First-principles data

Compound, Symmetry, System, Theory, Result
niobium diarsenide (NbAs2), C2/m, "(10-1)-oriented surface, terminated by As over As and Nb", r2SCAN, outward displacement of the outermost As atoms relative to the slab centre -0.09 Å
FeIr4 intermetallic, I4/m, "(110)-oriented surface, terminated by half a plane of Fe over Ir", r2SCAN, outward displacement of the outermost Fe atoms relative to the slab centre -0.23 Å